Calculations on Ba2ReH7 (space group Cm) (+1.6% biaxial strain in the (001) plane) with PBEsol yield a theoretical band gap of 1.36 eV. Calculations on NaBVO4 (space group I-4) with HSE06 yield a theoretical band gap of 2.77 eV.